Calculated properties

Crystal & Space group & System & Functional & Calculated smallest direct gap [eV] \\
\hline
Nb1 O8 Sc1 Si2 & I-4m2, #119 & - & sX-LDA & 4.593 \\
In5GaP6 & P-4m2 & - & B3PW91 & 1.795 \\
Al1 As1 B1 N1 & R3m, #160 & -1% biaxial strain in the (11-20) plane & DFT-r2SCAN & 1.092 \\
Ge1 O4 Zr1 & Cmmm, #65 & +1.6% biaxial strain in the (010) plane, other dimensions held & DFT-PBEsol & 1.148 \\
Ag1 As1 Na2 O4 & I-4, #82 & - & DFT-PBEsol & 1.363 \\
Be1 Cd1 Te4 Zn2 & Pm, #6 & - & DFT-HSE06 & 2.293 \\
Be1 Cd2 Te4 Zn1 & R3m, #160 & +2% biaxial strain in the (0001) plane & DFT-r2SCAN & 1.481 \\
B1 Ba2 Br1 N2 & R-3m, #166 & - & DFT-HSE06 & 3.917 \\